crystal	space group	functional	energy below which phonons contribute half of the electrical resistivity at 77 K [meV]
B1 Rh2	Pnma, #62	r²SCAN	11
Zr5C4N	R-3m	r²SCAN	22
CaC2-type yttrium dicarbide	-	r²SCAN	14
Bi4 Sc5 Se1	I4/mmm, #139	r²SCAN	8.4
In3 Rh1	P42/mnm, #136	r²SCAN	6.0
Hf2AlN MAX phase	P63/mmc, #194	r²SCAN	17
S phase (MgCuAl2)	-	r²SCAN	16
Cu1 Ge1 Sc1	P-62m, #189	r²SCAN	15
Pb1 Pd2 Sm2	P4/mbm, #127	r²SCAN	8.5
ZrNb2C2	Immm	r²SCAN	20
Au3 In3 Sr1	Pmmn, #59	PBEsol + spin-orbit coupling	6.2
ordered Sc1.5In0.5N	P63/mmc, #194	r²SCAN	11